Q: What does DFT (LDA) give for AgTlTe (Pnma)?
A: The calculated minimum direct energy gap is 0.592 eV.

Task: estimate the PBE+D3(BJ) result for a neutral S self-interstitial in W₂MoS₅Te (Cm) (supercell of 27 atoms).
Answer: calculated largest gap near E_F 0.979 eV and calculated energy separation between the highest filled and lowest empty states 0.979 eV

Task: estimate the DFT-PBE result for the (110) surface of rock-salt KCl (Fm-3m) (9.0 Å film).
Answer: electron affinity χ 1.5 eV
In experiments on KCl (Fm-3m), the electron affinity is 0.4 eV.

Task: estimate the SevenNet-0 (machine-learned potential) result for ScCoSn (Fmmm) (remark: doubtful: it relaxed to a cell whose proportions differ from the given one's by over 8%).
Answer: lowest zone-center optical phonon frequency (negative if imaginary) 63.67 cm^-1

Q: What does DFT-PBE give for a (112̄0)-oriented Ga₂NP surface (P3m1) (thickness t = 5.3 Å)?
A: The surface formation energy is 0.5 J/m2.

Task: estimate the DFT-PBE result for K2SnTe3 (Cmce).
Answer: calculated minimum direct energy gap 0.943 eV

Q: What does vdW-DF-C09 give for a (112̄0)-oriented MgGeN₂ surface (P3m1) (thickness t = 16.0 Å) (remark: doubtful: it includes the strain energy of another functional's geometry)?
A: The surface formation energy is 1.4 J/m2.

Q: What does DFT-PBE give for a (100)-oriented α-Nb₂C surface (Pnma) (thickness t = 5.4 Å)?
A: The work function is 3.4 eV.

Task: estimate the r²SCAN+SOC result for a neutral vacant W site in WB₄ (Immm) (+1.5% biaxial (001) strain, 40-atom supercell, W-rich conditions) (remark: doubtful: it includes the strain energy of another functional's geometry).
Answer: E_form 4.5 eV

Q: What does DFT (LDA) give for a (112̄0)-oriented rhombohedral NaNbO₃ surface (R3c) (thickness t = 5.4 Å)?
A: The average nearest-neighbour interatomic distance is 1.947 Å, the film thickness (nucleus to nucleus) is 4.094 Å and the shortest interatomic contact is 1.774 Å.

Task: estimate the DFT-PBE result for the (110) surface of PdNiGaAl (P4mm) (4.2 Å film).
Answer: work function 4.6 eV

Task: estimate the DFT-PBEsol result for a (100)-oriented Sr₂FeO₃Cl surface (P4/nmm) (thickness t = 3.9 Å) (remark: not the ground state; doubtful: differences from other cells or methods may come from unequal k-meshes, smearings or other settings).
Answer: maximum local spin moment 3.430 μ_B

Task: estimate the DFT-PBEsol result for the (010) surface of MgCdZn2O4 (Amm2) (3.9 Å film).
Answer: surface formation energy 2.6 J/m2

Q: What does DFT-PBEsol give for a (111)-oriented α-Li₂O surface (thickness t = 8.0 Å)?
A: The calculated minimum direct energy gap is 2.963 eV.

Q: What does PBE+D3(BJ) give for NbMoSe4 (Cm)?
A: The volume per atom is 20 Å3/atom.

Q: What does DFT-PBEsol give for RuIrZnSn (P4mm)?
A: The elastic tensor component C13 is 159.9 GPa, the elastic tensor component C33 is 331.0 GPa, the elastic tensor component C44 is 95.59 GPa, the Hill-averaged Poisson ratio is 0.320, the aggregate compressional wave velocity V_P is 4.975 km s⁻¹ and the polycrystalline shear wave velocity is 2.561 km s⁻¹.

Task: estimate the DFT-PBEsol result for Sn on the As site in loellingite FeAs₂ (1 out of 16).
Answer: unit cell dimension a 5.316 Å, b lattice parameter 5.953 Å, unit cell dimension c 2.863 Å, average bond length at the dopant site (4 nearest neighbors) 2.537 Å and relative change in mean atomic volume 2.115 %

Q: What does DFT-PBE give for a (110)-oriented TaNbC₂ surface (P4/mmm) (thickness t = 4.4 Å)?
A: The mean density of states in a window of roughly ±0.2 eV centred on E_F is 0.350 states/eV per atom.

Task: estimate the BLYP result for a (112̄0)-oriented TiS surface (P6̄m2) (thickness t = 6.5 Å).
Answer: valence band maximum below the vacuum level 3.6 eV

Task: estimate the DFT-PBE result for Ta6In5 (P63/mmc).
Answer: unit cell dimension a 9.464 Å, unit cell dimension c 5.702 Å, ρ 12.46 g/cc, average nearest-neighbour interatomic distance 2.855 Å and mean Ta–neighbor distance (11 nearest neighbors) 3.001 Å

Q: What does PET-OMAD-S (machine-learned potential) give for Bi₃Sb (Cm)?
A: The bulk modulus is 37 GPa.

Task: estimate the DFT-PBE result for Sr₂CaMgC₄O₁₂ (Pm).
Answer: volume per atom 12 Å3/atom

Q: What does GLLB-SC give for Ge2SSe (P21/m)?
A: The electron effective mass m* is 0.28 m_e.

Q: What does vdW-DF2 give for a neutral S-on-Se antisite (next to 2 Sn and 1 Ta) in TaSnS2Se2 (Pm) (24-atom cell)?
A: The mean density of states in a window of roughly ±0.4 eV centred on E_F is 0.329 states/eV per atom.